Ni₃Fe (110) surface (space group P4/mmm), 7.0 Å film
functional: PBEsol
γ_surf: 2.68 J/m2

Ti₄AlGeN₂ (112̄0) surface (space group P6̄m2), 4.5 Å film
functional: r2SCAN
γ_surf: 2.17 J/m2

orthorhombic antiperovskite Sr₃SiO (100) surface, 14.1 Å film
functional: r2SCAN
γ_surf: 0.64 J/m2

CdSnO3 (space group P21/m), (010) surface, 8.1 Å film
functional: LDA
remark: doubtful: it includes the strain energy of another functional's geometry
γ_surf: 1.43 J/m2